DFT results

Crystal	Case	Theory	Remark	Result
aqueous-phase rupture of the Si–O linkage by the HF₂⁻ ion in tin silicate modeled as the cluster Si(OH)₃-OSn(OH)₃	1 M etchant, 3 more waters treated explicitly, associative channel	ωB97M-V/C-PCM//B3LYP-D4	this method missed its lab check; includes the metal's uptake of water; the metal may hold too few waters; forms with a further bridge, which can be much lower, were left out	ΔG(TS4) vs. separated reactants (Si-O breaks, H transfer, 25 °C) -30.3 kJ mol⁻¹; Gibbs free energy of the product complex relative to the separated reactants at 25 °C -61.2 kJ mol⁻¹
gas-phase dissociative ionization e⁻ + SnMeI3 → SnI3⁺ + CH3 + 2 e⁻	-	r²SCAN-D4//ωB97X-D3(BJ)	not checked against measurements	reaction threshold energy from thermochemistry at 0 K 10.08 eV